gas-to-solid reaction forming one TiSi2(s) from TiI4(g) and 6 SiH2Cl2(g), with 4 SiHCl3(g), 2 H2(g) and 4 HI(g) as by-products by optB88-vdW//rev-vdW-DF2 (remark: this method missed its lab check, putting depositions too far uphill) -> ΔE_rxn (electronic) 2.94 eV, Gibbs free energy of reaction at 200 °C and 1 bar partial pressure of each gas 1.30 eV, Gibbs free energy of reaction at 300 °C and 1 bar partial pressure of each gas 1.02 eV, Gibbs free energy of reaction at 400 °C and 1 bar partial pressure of each gas 0.72 eV
reaction ScCp2Cl(g) + 10 SiHCl3(g) → ScSi(s) + 6 SiCl4(g) + 3 SiCl2(g) + 5 C2H2(g) + 9/2 H2(g) + HCl(g) by rev-vdW-DF2 (remark: this method missed its lab check, putting depositions too far uphill) -> ΔE_rxn (electronic) 17.59 eV, Gibbs free energy of reaction at 200 °C and 1 bar partial pressure of each gas 11.15 eV, Gibbs free energy of reaction at 300 °C and 1 bar partial pressure of each gas 9.98 eV, Gibbs free energy of reaction at 400 °C and 1 bar partial pressure of each gas 8.80 eV
reaction Cu(acac)2(g) + H2(g) → Cu(s) + 2 Hacac(g), Hacac: acetylacetone (enol), acac: acetylacetonate by r²SCAN+rVV10//rev-vdW-DF2 (remark: this method missed its lab check, putting depositions too far uphill) -> ΔE_rxn (electronic) -1.03 eV, Gibbs free energy of reaction at 200 °C and 1 bar partial pressure of each gas -1.07 eV, Gibbs free energy of reaction at 300 °C and 1 bar partial pressure of each gas -1.11 eV, Gibbs free energy of reaction at 400 °C and 1 bar partial pressure of each gas -1.13 eV